Calculations on orthorhombic AlAu3 (Immm, no. 71) with r2SCAN yield a stiffness matrix element C44 of 21.6 GPa, a stiffness matrix element C55 of 44.3 GPa and a stiffness matrix element C66 of 59.3 GPa.